{"formula": "CaMgB4", "sg": "Cmmm", "xc": "r2SCAN meta-GGA", "shear modulus [GPa]": 121, "Young modulus [GPa]": 277}
{"formula": "Zn2SnGeN4", "sg": "Pmn2_1", "xc": "r2SCAN meta-GGA", "shear modulus [GPa]": 85, "Young modulus [GPa]": 217}